Crystal & Symmetry & System & Method & Remark & (V − V$_{0}$)/V$_{0}$ [%] \\
\hline
La$_{2}$ScAlO$_{6}$ & P4/mmm, #123 & under an applied pressure of 2 GPa & PBE & - & -1.118 \\
MnI2 & P-3m1 & at 2 GPa & rev-vdW-DF2 & not the ground state & -7.697 \\
PbRu2SnO6 & P4/mmm & at 8 GPa & LDA & - & -3.295 \\
SnHf$_{2}$MoS$_{8}$ & P3m1, #156 & under an applied pressure of 8 GPa & PBE+D3(BJ) & - & -12.41 \\
Ba$_{2}$BiNbO$_{6}$ & P4/mmm, #123 & under an applied pressure of 6 GPa & PBEsol & - & -4.181 \\
GaB$_{3}$As$_{2}$Sb$_{2}$ & P3m1, #156 & under an applied pressure of 4 GPa & PBEsol & - & -3.722 \\
Gd2SiWO8 & I-4 & at 4 GPa & PBEsol & - & -2.398 \\
Ta$_{2}$Re$_{2}$SeTe$_{7}$ & P3m1, #156 & under an applied pressure of 3 GPa & r²SCAN+rVV10 & - & -6.266 \\
WMoS$_{4}$ & P-6m2, #187 & under an applied pressure of 1.5 GPa & PBE+D3(BJ) & - & -2.550 \\
GaAlB2N4 & P3m1 & at 4 GPa & PBE+D3(BJ) & - & -6.735 \\
PbZrO2Se & P4/mmm & at 10 GPa & PBE & doubtful: the cell may not be fully relaxed & -8.399 \\
anti-CdCl2-type Cs$_{2}$O & - & under an applied pressure of 1 GPa & r2SCAN & - & -7.785 \\
Cr2O3 & R-3c & at 2.5 GPa & PBE & - & -1.159 \\
Ni$_{3}$Ag$_{3}$Sn$_{2}$ & P4mm, #99 & under an applied pressure of 2 GPa & PBEsol & - & -1.455 \\
paraelectric LiNbO$_{3}$ & R-3c, #167 & under an applied pressure of 9 GPa & PBEsol & - & -5.064 \\
PbTi2SnO6 & P4/mmm & at 6 GPa & PBE & - & -3.177 \\
GeSn$_{2}$ & P-3m1, #164 & under an applied pressure of 4.5 GPa & PBE & - & -8.329 \\
Pt$_{2}$CuAl$_{6}$ & P-3m1, #164 & under an applied pressure of 4 GPa & r2SCAN & - & -2.915 \\
chalcopyrite ZnSnAs$_{2}$ & I-42d, #122 & under an applied pressure of 1.5 GPa & PBE & - & -2.606 \\
In$_{4}$P$_{2}$AsSb & P-4m2, #115 & under an applied pressure of 4 GPa & PBEsol & - & -6.063 \\
Na$_{3}$PS$_{4}$ & P-42$_{1}$c, #114 & under an applied pressure of 3 GPa & LDA & - & -7.681 \\
MgZnNI & R3m, #160 & under an applied pressure of 12 GPa & PBE & - & -12.85 \\
YRh$_{2}$Si$_{2}$ & I4/mmm, #139 & under an applied pressure of 4 GPa & r2SCAN & - & -2.268 \\
In$_{2}$GaAlS$_{6}$ & R3, #146 & under an applied pressure of 1 GPa & PBE & - & -1.298 \\